First-principles data

Formula & System & Theory & Remark & Result \\
\hline
*CH₃C(O)CHCCH → *CH₃CCHCCH + *O over Mo(321) & - & rev-vdW-DF2 & this method missed its lab check & activation barrier from the adsorbed reactant 0.25 eV \\
reaction Ru(hfac)2(CO)* → Ru(hfac)2* + CO* on Ru(0001) & hfac: hexafluoroacetylacetonate & r2SCAN+rVV10//rev-vdW-DF2 & the same calculation in rev-vdW-DF2 missed its lab check; a much lower path may exist & activation barrier from the adsorbed reactant 1.98 eV \\
SiH₃CH₃(ads) → SiH₂CH₃(ads) + H(ads) on Si-terminated CoSi₂(111) & - & optB88-vdW//rev-vdW-DF2 & the same calculation in rev-vdW-DF2 missed its lab check & activation barrier from the adsorbed reactant 0.50 eV; energy of the transition state relative to the gas-phase reactant 0.16 eV \\
ring scission on Rh(211) (*cyclo[BBB] → *BBB) & - & RPBE//rev-vdW-DF2 & the saddle has no imaginary mode on a rigid slab; the barrier may be too low, as DFT didn't follow the whole path & activation barrier from the adsorbed reactant 0.07 eV \\